Compound	Symmetry	Case	Functional	Remark	Result
Co2AgCu	R3m	-	PBEsol	-	lowest zone-center optical phonon frequency (negative if imaginary) 66.48 1/cm
LaScAgGa	F-43m	neutral Ag vacancy, 32-atom supercell, elemental reference states	BLYP	doubtful: it includes the strain energy of another functional's geometry	defect formation energy 0.43 eV
LaPtAuGa2	Cmme	Ir substituting for Pt, 1 in 6	r²SCAN	-	substitution energy 0.86 eV
CsRbIn2O2	P1	-	r²SCAN	-	volume per atom 26.8 Å3/atom
ordered RuGe0.5Si0.5	Fm-3m	-	WC	-	electronic density of states near the Fermi level (within about 0.2 eV) 0.178 states/eV per atom; average Fermi velocity 8.463 10⁵ m/s
WTiO4	P21212	(100) surface, 4.6 Å film	HSE06	-	theoretical VBM–CBM gap 1.51 eV
Co4Ni3Ag	P-4m2	neutral Ni vacancy (next to 4 Ag, 4 Co and 4 Ni), 32-atom simulation cell	r²SCAN	-	electronic density of states near the Fermi level (within about 0.4 eV) 0.959 states/eV per atom; spin polarization near E_F -70.53 %; total spin moment m_s of the cell 36.65 μ_B; max. atomic spin moment m_s 2.007 μ_B
ordered AlP0.2Sb0.8	Imm2	neutral antisite Sb on the P sublattice, 70-atom supercell, elemental reference states	PBEsol	-	defect formation energy 0.70 eV
HfRu2Si2	I4/mmm	-	r²SCAN	-	lattice parameter a 4.068 angstrom; cell parameter along the c axis 9.262 angstrom; ρ_calc 9.464 g/cm3; average nearest-neighbor distance ⟨d_NN⟩ 2.484 angstrom; min. internuclear distance 2.333 angstrom
Sb4Se5S	-	sheet	PBEsol	doubtful	EA 4.45 eV
YZr2N3	P-3m1	-	rev-vdW-DF2	-	electronic density of states near the Fermi level (within about 0.4 eV) 0.288 states/eV per atom
HfTaMn2	P4/mmm	(110) surface, 6.5 Å film	HSE06	doubtful	work function 4.43 eV
ZrSnSiGeO8	I-4m2	-	HSE06	-	C44 89.54 GPa; excess enthalpy over a mechanical mixture of I-4m2 Sn2SiGeO8 and I-4m2 Zr2SiGeO8 1.483 meV/atom; polycrystalline Poisson's ratio ν (Hill average) 0.308; v_L (polycrystal) 7.857 km/s; polycrystalline transverse sound velocity 4.138 km/s; Debye temperature from elastic constants 616.0 K
Cu7BiO12	Im-3	neutral Cu vacancy (4-fold site), 40-atom simulation cell	LDA	-	electronic density of states near the Fermi level (within about 0.4 eV) 0.589 states/eV per atom
Ca2Ni2Ga3	C2/m	-	PBEsol	-	volume per atom 17.9 Å3/atom
HgSbTeI(010)	Cm	film 6.4 angstroms in thickness	HISS	-	IP 5.60 eV